DFT results

Compound	Symmetry	Functional	Hole mass (harmonic mean over directions) [m_e]
ScNbO4	C2/m, no. 12	r2SCAN+D3(BJ)-ATM	5.691